Calculated properties

With RPBE//rev-vdW-DF2, we obtain for C2H2* dissociation to 2 CH* on the Si termination of Mo3Si(110), precovered with 17.7 Si per nm² (cell cross-section 1.35 nm^2) (remark: not checked against measurements; the surface itself rearranges; an adsorbed state may be short-lived; the search may have missed a lower arrangement of the layer) a reaction energy at infinite separation of the adsorbed species of -0.36 eV.

With optB88-vdW//rev-vdW-DF2, we obtain for the decomposition of adsorbed HCN to adsorbed CN and adsorbed H on silicon-terminated HfSi(210) (indexed with b < c < a) (remark: not checked against measurements) a reaction energy at infinite separation of the adsorbed species of 0.13 eV.

Calculations on the reaction CH3CH2CH3* → CH3CH2CH2* + H* on Si/Ti-terminated Ti5Si3(0001) with rev-vdW-DF2 (remark: not checked against measurements; the program warned about an electronic state) yield a reaction energy at infinite separation of the adsorbed species of -1.89 eV.

With HSE06-D3(BJ)//r2SCAN+rVV10, we obtain for the etch step (*Si)SiCl3 + *Ge-Cl → *Si-*Ge + SiCl4(g), where the two that stay were already bonded before the step (SiCl4 leaving, with a neighbour's Cl; once the site has reacted with 2 HCl) on chlorine-passivated Si0.5Ge0.5(100)-2×1 surface with a single Cl bonded to every dimer atom (at the Si initially coordinated to three Cl (2.04, 2.04, 2.04 Å) and one Si (2.38 Å), cleavage of its 2.38 Å bond, 1.22 nm² surface cell) (remark: r2SCAN+rVV10 missed its lab check on desorption; includes the strain of a crowded layer; may include the relief of strain in an etched pit; one random arrangement of the alloy) a rxn energy (to sep. products) of 0.98 eV and an E_des of the gaseous product of 0.33 eV.

With optB88-vdW//rev-vdW-DF2, we obtain for the dissociation step *Si(CH3)3(OH) → *Si(CH3)2(OH) + *CH3 on the (110) facet of W (remark: not checked against measurements) a reaction energy at infinite separation of the adsorbed species of -0.78 eV.

Calculations on the reaction CH2CH(CH3)2* → H* + CH2C(CH3)2(g) (β-hydride elimination; the group's β H atom goes to the Ge atom that bore the alkyl) at the two atoms of one dimer (Ge-CH2CH(CH3)2 and Ge-H) on otherwise H-saturated Ge(001)(2×1) (periodic surface cell, 2.56 nm²) with rev-vdW-DF2//r2SCAN+rVV10 (remark: not checked against measurements) yield a net reaction energy to the desorbed, separated products of 1.27 eV, an E_rxn, adsorbed final state, no desorption of 1.04 eV and an energy required to desorb the gaseous product of 0.23 eV.

Calculations on the reaction Si-O + H2S → Si-SH + H-O of one molecule with one Si-O bond in organosilicate glass (SiCOH) with one methyl group to three Si (modelled as Si30C10O55H30) (mean over 3 typical bonds) with r2SCAN+rVV10 (remark: this method missed its lab check on reaction energies; the glass is a bond-switching model; at some sites the attacked bond doesn't fully break) yield a reaction energy relative to the gas-phase molecule and the pristine glass (negative = exothermic) of 1.32 eV.

Calculations on cyclo[C(CH2O)CHCHCHCH]* → cyclo[C(CH2)CHCHCHCH]* + O* on Rh(100) with r2SCAN+rVV10//rev-vdW-DF2 (remark: not checked against measurements) yield a reaction energy at infinite separation of the adsorbed species of -0.39 eV.

Calculations on the ligand transfer F* + GeCl4 → Cl* + GeFCl3, which hands Cl to a top Mg atom (originally bonded to 5 F) on MgF2(110) surface (1.58 nm^2 surface supercell) with HSE06-D3(BJ)//r2SCAN+rVV10 (remark: not checked against measurements; the ligand ends on another atom) yield a net reaction energy including product desorption, relative to the separated reactants of 0.40 eV.

With rev-vdW-DF2, we obtain for Al(N,N'-diisopropylacetamidinate)(CH3)2* → Al(CH3)2* + N,N'-diisopropylacetamidinate* on Al-terminated NiAl(100) (iPr-amd: N,N'-diisopropylacetamidinate) (remark: this method puts whole depositions too far uphill) a reaction energy at infinite separation of the adsorbed species of -0.44 eV.

With RPBE//rev-vdW-DF2, we obtain for the formation of adsorbed 1,5-cyclooctadiene and H* from cyclo[CH2CH2CH2CHCH2CH2CHCH]* on Ir(100) (cod: 1,5-cyclooctadiene) (remark: not checked against measurements) a reaction energy at infinite separation of the adsorbed species of -0.45 eV.

Calculations on the reaction O-SiH2(NHtBu)* + O → O-SiH(NHtBu)* + OH (hydrogen abstraction by a radical; following O-H* + SiH2(NHtBu)2 → O-SiH2(NHtBu)* + tBuNH2; the grafted Si is bonded to one O of the surface) on α-cristobalite SiO2(101) with 4.9 single silanols per nm² (1.63 nm² cell) with r2SCAN+rVV10 (remark: not checked against measurements) yield an energy of the separated products relative to the separated reactants of -0.67 eV, a reaction energy ΔEr before product desorption, referenced to the separated reactants of -0.89 eV and a ΔE_des (gaseous product) of 0.22 eV.

With ωB97M-V//r2SCAN+rVV10, we obtain for the reaction N-H* + MnCp2 → N-Mn(C5H5)* + CpH (first ligand exchange) on (0001) surface of β-Si3N4 covered by 6.0 NH2 and 6.0 NH per nm² (periodic surface cell, 1.50 nm²) (remark: not checked against measurements) an overall reaction energy, from separated reactants to separated products of 0.32 eV, a reaction energy for the lowest-energy site found, between separated reactants and separated products of -0.27 eV, an energy of the adsorbed products relative to the separated reactants, before desorption of 0.08 eV and an energy required to desorb the gaseous product of 0.24 eV.

Calculations on ZrF4* + AlCl2* → AlCl2F* + ZrF3* over Al-terminated ZrAl3(110) in the D0_23 structure with optB88-vdW//rev-vdW-DF2 (remark: this method puts whole depositions too far uphill) yield a reaction energy at infinite separation of the adsorbed species of 0.45 eV.

Calculations on the reaction Si-H + HCl → Si-Cl + H2 of one molecule with one Si-H bond in a-Si:H with 10 at.% H (H12Si108 model) (Si–H bond of 1.5 Å selected to give a low product energy, with 1 H and 3 Si around the attacked Si and 1 Si on the leaving H) with rev-vdW-DF2 on r2SCAN+rVV10 geometries (remark: the same calculation in r2SCAN+rVV10 missed its lab check on reaction energies; a learned potential made the glass; some cells of the glass have a lower form) yield a final-state energy relative to the free reactant molecule and pristine glass (by-product in the gas phase, negative if exoergic) of -0.94 eV.

With r2SCAN+rVV10, we obtain for the ligand transfer F* + Si(CH3)3(OCH3) → OCH3* + SiF(CH3)3, which hands OCH3 to a top Li atom (originally bonded to 5 F) on LiF(100) surface (1.18 nm^2 surface supercell) (remark: not checked against measurements; a surface atom is also pulled from its site) a ΔE from separated reactants to adsorbed products, prior to desorption of 1.51 eV.

With rev-vdW-DF2//r2SCAN+rVV10, we obtain for the reaction O-H* + AlCl3 → O-AlCl2* + HCl (first ligand exchange) on hydroxylated m-ZrO2(-111) surface with 2.3 nm⁻² terminal OH, 2.3 nm⁻² bridging OH and 2.3 nm⁻² H2O (slab area 1.33 nm² per cell) (remark: not checked against measurements) a net energy change from isolated reactants to isolated products at the most favorable site examined of -1.95 eV.

With RPBE//r2SCAN+rVV10, we obtain for the etch step *GeF + HF(g) → *GeF-F + H (on 1 O) (HF splitting its H-F bond) on fluorinated rutile GeO2(110) with 5.6 terminal and 5.6 bridging F per nm² (supercell cross-section 1.07 nm²) (remark: not checked against measurements; other bonds change too; sensitive to the slab's thickness) a ΔE (separated reactants → product) of 1.18 eV.

Calculations on the reaction SiH3CH3* → CH3* + SiH3* on Ru/Si-terminated CsCl-type RuSi(110) precovered with 8.2 CH3 per nm² (0.97 nm² cell) with optB88-vdW//rev-vdW-DF2 (remark: not checked against measurements; the surface itself rearranges; the layer rearranges into a higher form than its reference, and a lower one may exist) yield a reaction energy at infinite separation of the adsorbed species of 1.11 eV.

Calculations on the reaction Ge-S + H2 → Ge-H + H-S of one molecule with one Ge-S bond in a-GeS2 (one typical bond, r = 2.22 Å, θ(Ge–S–Ge) = 106°, nearest neighbors of attacked Ge: 4 S, of leaving S: 2 Ge) with rev-vdW-DF2 on r2SCAN+rVV10 geometries (remark: the same calculation in r2SCAN+rVV10 missed its lab check on reaction energies; a learned potential made the glass) yield a reaction energy relative to the gas-phase molecule and the pristine glass (negative = exothermic) of 0.45 eV.

With optB88-vdW//rev-vdW-DF2, we obtain for the reaction Si3H8* → SiH3SiHSiH3* + H* on Si-terminated IrSi(011) (axes b < a < c) precovered with 2.5 CH2CHCH2 per nm² (cell cross-section 1.57 nm^2) (remark: not checked against measurements; it may split as it lands; the layer rearranges into a higher form than its reference, and a lower one may exist; an adsorbate has partly split) a reaction energy at infinite separation of the adsorbed species of -1.20 eV.

With r2SCAN+rVV10//rev-vdW-DF2, we obtain for the reaction NO* → N* + O* on Si/Ti-terminated C54-TiSi2(131) (axes a < b < c) (remark: not checked against measurements) a reaction energy at infinite separation of the adsorbed species of -3.39 eV.

Calculations on the reaction Al(CH3)* → Al* + CH3* on Al-terminated γ-TiAl(110) precovered with 15.3 Al per nm² (cell cross-section 1.37 nm^2) with rev-vdW-DF2 (remark: this method puts whole depositions too far uphill) yield a reaction energy at infinite separation of the adsorbed species of -0.04 eV.

With r2SCAN+rVV10//rev-vdW-DF2, we obtain for the reaction SiHCl3* → SiHCl2* + Cl* on Co/Si-terminated CoSi(100) precovered with 1.9 (Cp) per nm² (1.56 nm² cell) (remark: not checked against measurements; the slab's lower magnetic state isn't used) a reaction energy at infinite separation of the adsorbed species of -1.51 eV.